trigonal K$_{2}$LiRhCl$_{6}$ (space group P$\bar{3}$m1, #164)
functional: r2SCAN+SOC
bandgap (r2SCAN, SOC included): 1.94 eV

AgBePO4 (space group I-4)
functional: r2SCAN+SOC
bandgap (r2SCAN, SOC included): 3.12 eV

monoclinic AgPS$_{3}$ (space group C2/m, #12)
functional: r2SCAN+SOC
bandgap (r2SCAN, SOC included): 1.55 eV

rhombohedral BaCa$_{2}$(AsO$_{4}$)$_{2}$ (space group R$\bar{3}$, #148)
functional: r2SCAN+SOC
bandgap (r2SCAN, SOC included): 4.83 eV